In2Se3 (Imm2), at 300 K
functional: r²SCAN+rVV10
cubic-to-harmonic force ratio in percent at classical thermal displacements: 20
percent 4-phonon contribution to τ⁻¹ of heat-carrying phonons: 28
percent of lattice heat conduction due to interband phonon tunneling: 2

BaSrMgTeO6 (F-43m), at 300 K
functional: DFT-r2SCAN
cubic-to-harmonic force ratio in percent at classical thermal displacements: 13
percent 4-phonon contribution to τ⁻¹ of heat-carrying phonons: 41
percent of lattice heat conduction due to interband phonon tunneling: 14

tetragonal Rb$_{2}$NaMnF$_{6}$ (I4/mmm), T = 300 K
functional: r²SCAN+U
cubic-to-harmonic force ratio in percent at classical thermal displacements: 21
percent 4-phonon contribution to τ⁻¹ of heat-carrying phonons: 18
percent of lattice heat conduction due to interband phonon tunneling: 14

L12 TaIr3 (Pm-3m), at 600 K
functional: DFT-r2SCAN
cubic-to-harmonic force ratio in percent at classical thermal displacements: 17
percent 4-phonon contribution to τ⁻¹ of heat-carrying phonons: 37
percent of lattice heat conduction due to interband phonon tunneling: 1

tetragonal Cu$_{2}$MgGeSe$_{4}$ (I$\bar{4}$2m), T = 300 K
functional: DFT-r2SCAN
cubic-to-harmonic force ratio in percent at classical thermal displacements: 22
percent 4-phonon contribution to τ⁻¹ of heat-carrying phonons: 16
percent of lattice heat conduction due to interband phonon tunneling: 2

La2YScS6 (P21/c), at 300 K
functional: DFT-r2SCAN
cubic-to-harmonic force ratio in percent at classical thermal displacements: 18
percent 4-phonon contribution to τ⁻¹ of heat-carrying phonons: 15
percent of lattice heat conduction due to interband phonon tunneling: 15

rhombohedral NaHoSe$_{2}$ (R$\bar{3}$m), T = 300 K
functional: r²SCAN+rVV10
cubic-to-harmonic force ratio in percent at classical thermal displacements: 21
percent 4-phonon contribution to τ⁻¹ of heat-carrying phonons: 12
percent of lattice heat conduction due to interband phonon tunneling: 3

tetragonal Zn$_{2}$SiO$_{4}$ (I$\bar{4}$2m), T = 600 K
functional: DFT-r2SCAN
cubic-to-harmonic force ratio in percent at classical thermal displacements: 21
percent 4-phonon contribution to τ⁻¹ of heat-carrying phonons: 17
percent of lattice heat conduction due to interband phonon tunneling: 3